Computed values

We ran PBEsol on LiRaFeF6 (space group P312) and found that its net spin moment is 0.6 μ_B/atom.